Calculated properties

compound	space group	case	theory	remark	average electron effective mass [m_0]
TlHgInBrCl5	P1	-	r2SCAN	-	0.86
copper cadmium iodide (Cu2CdI4)	Fmm2	-	r2SCAN	-	0.26
CdSbO2F	P21/m	-	rVV10	-	1.14
cesium yttrium cadmium bromide (CsYCdBr6)	P312	-	vdW-DF-cx	-	0.65
Zn3TeSe2	I212121	-	mBJ	-	0.15
Sr2BiSbO2Te3	Cm	-	r2SCAN	doubtful	0.32
GeBiSbTe4	C2/m	atomically thin sheet, 1 ML	r2SCAN+rVV10	-	0.11
magnesium aluminum sulfide (MgAl2S4)	I-42m	-	TM	doubtful	0.43
Ca2GeS4	Fddd	-	r2SCAN	-	0.61
CdBiAsO5	P-1	-	mTASK	-	1.17
BaCF	C2/m	-	HSE06	-	0.86
GeN3Br	P21/m	-	PBEsol	-	1.72
ordered In0.75Al0.25Sb0.25P0.5As0.25	Ima2	-	r2SCAN	-	0.07
BaAuSbTe3	P21/m	-	r2SCAN	-	0.24
ordered Cd0.75Hg0.25Se	Cm	-	HSE06	-	0.07
ordered Cd0.8Zn0.2S0.6Se0.4	Cm	-	r2SCAN	-	0.13
lead cadmium tin telluride (Pb3CdSnTe5)	Cm	-	PBEsol	doubtful: it relaxed to a cell whose proportions differ from the given one's by over 8%	0.12
HgZnSe2	Pna21	-	HLE16	-	0.12
MgZnSi2P4	I-4	-	PBEsol	-	0.33
MgPb2S2Se	P3m1	-	r2SCAN	-	0.29
TeS2	C2	atomically thin sheet, 1 ML	r2SCAN+D3(BJ)	-	0.51
potassium silver vanadium oxide (KAg2VO4)	I-42m	-	HSE06	-	0.91
NaCu3ZrSe2S2	Cmm2	-	mBJ	-	1.32
gallium sulfide (Ga2S3)	Cmc21	-	r2SCAN+D3(BJ)	doubtful	0.59
CuAlSeTe	Cc	-	PBEsol+D3(BJ)	-	0.12
Ca2Bi2SbPO8	Cm	-	PBEsol	-	0.81
barium tin oxide (Ba2Sn3O8)	C2/m	-	N12	-	0.40
ordered ReS0.5SeTe0.5	P-1	atomically thin sheet, 2 layers thick	rev-vdW-DF2	-	1.71
SiP	R3m	atomically thin sheet, 2 layers thick	r2SCAN+D3(BJ)	-	0.24
ordered Sn0.25Si0.75O2	P3m1	-	MS2	-	0.81
MoSSe	R3m	atomically thin sheet, 2 layers thick	r2SCAN+D3(BJ)	-	0.48
ZnGa4As4S	R3m	-	mBEEF	-	0.07